{"formula": "PbSiO4 (100) surface", "sg": "Pmn21", "case": "9.0-Å-thick slab", "xc": "LDA", "work function Φ [eV]": 7.08}
{"formula": "Cu2Sb-type AlMnGe (100) surface", "sg": "P4/nmm", "case": "3.8-Å-thick slab", "xc": "LDA", "work function Φ [eV]": 4.38}
{"formula": "δ-Ni3Nb (100) surface", "case": "4.2-Å-thick slab", "xc": "r²SCAN", "work function Φ [eV]": 4.80}
{"formula": "W2MoGe2Si4", "sg": "Fmm2", "case": "(100) surface, 9.2 Å film", "xc": "GGA-PBEsol", "work function Φ [eV]": 4.46}